Computed values

Q: What does r²SCAN give for NiAs-type barium monoxide (at 16 GPa) (remark: doubtful: two programs disagree under PBEsol)?
A: The hole mass (harmonic mean over directions) is 1.029 m_e.

Task: estimate the HSE06 result for MgCrSi4O10 (P4/ncc) (remark: doubtful: the cell is unstable against strain in DFT).
Answer: elastic constant C11 231.7 GPa, elastic constant C12 92.25 GPa, elastic constant C13 58.60 GPa, elastic constant C33 176.8 GPa and elastic constant C44 -3.20 GPa

Q: What does r²SCAN give for Mo₄Ta₃Nb₂ (No. 164) (using the Nb₂W₃Mo₄ cell parameters)?
A: The mean distance to the nearest neighbour is 2.718 Å and the mean distance from the Ta site to its first shell of neighbours is 2.908 Å.

Task: estimate the PET-OMat-S (machine-learned potential) result for NaKPH (No. 156) (under uniaxial strain of +1.5% in the [112̄0] direction).
Answer: energy relative to the unstrained cell 0.526 meV/atom and uniaxial stress, positive in tension 0.472 GPa

Q: What does GFN1-xTB (tight binding) give for CuAg₃Br₈ (No. 166) (at 4 GPa)?
A: The density of states within about 0.4 eV of the Fermi level is 0.671 states/eV per atom.

Q: What does SevenNet-l3i5+D3(BJ) (machine-learned potential) give for AlGa₂InSb₄ (No. 40)?
A: The volume is 30.0 Å³/atom.

Task: estimate the r2SCAN+rVV10 result for manganese disulfide (No. 186) (ε_biax = -2.4% in the (0001) plane).
Answer: largest spin moment on one atom 3.078 μB and mean in-plane stress, positive in tension -4.147 GPa
Experimentally, unstrained MnS2 (pyrite, Pa-3) has an ordered moment of 5 μB (for Mn).

Q: What does r²SCAN give for Cu₆ScLaCa (No. 191)?
A: The density of states within about 0.4 eV of the Fermi level is 0.604 states/eV per atom.

Q: What does MACE-MPA-0 (machine-learned potential) give for NiPd₄Mg₅ (No. 123) (remark: doubtful: it relaxed to a cell whose proportions differ from the given one's by over 8%)?
A: The lowest optical phonon at the zone centre (negative if imaginary) is 58.61 cm⁻¹.

Q: What does SevenNet-l3i5 (machine-learned potential) give for MgUBa₂S₆ (No. 225) (remark: without LO-TO splitting)?
A: The highest zone-center phonon frequency is 374 cm-1.

Task: estimate the LDA result for CB4Cl6O (R3m) (+3% shear strain between [11-20] and [0001]).
Answer: energy relative to the unstrained cell 0.212 meV/atom and shear stress 0.117 GPa

Q: What does r²SCAN give for Sn₂Cd₄SeTe₅ (No. 156) (remark: doubtful: it includes the strain energy of another functional's geometry)?
A: The formation energy is -0.38 eV/atom.